When WTa$_3$ [Cmmm] is calculated with r2SCAN, the formation energy is -0.03 eV per atom.
When PaPdBr$_6$ [C2/m] is calculated with r2SCAN+rVV10, the formation energy is -1.22 eV per atom.
When C10H12As2Cl4O2S2 [P21/c] is calculated with r2SCAN+rVV10, the formation energy is -0.30 eV per atom.
We ran r2SCAN+rVV10 on C$_9$H$_{11}$N$_3$O$_2$S [Cc] and found that its formation energy is -0.19 eV per atom.
We ran r2SCAN on Ni$_2$Ti$_5$ [C2/c] and found that its formation energy is -0.18 eV per atom.
When MnCoLaSrO$_6$ [Cm] is calculated with r2SCAN+U, the formation energy is -2.55 eV per atom.
We ran r2SCAN+rVV10 on C13H4BF10NO2S [P-1] and found that its formation energy is -0.76 eV per atom.
We ran r2SCAN on Ce3Pt3InSn2 [Amm2] and found that its formation energy is -1.11 eV per atom.
We ran r2SCAN+rVV10 on Na3NdPm2Te6 [C2/m] and found that its formation energy is -1.58 eV per atom.
We ran r2SCAN+rVV10 on TlRhF6 [C2/m] and found that its formation energy is -1.88 eV per atom.
When In$_4$Zn$_4$La$_3$ [Immm] is calculated with r2SCAN, the formation energy is -0.46 eV per atom.
When C$_{10}$H$_{13}$NaO$_9$ [P$\bar{1}$] is calculated with r2SCAN+rVV10, the formation energy is -0.71 eV per atom.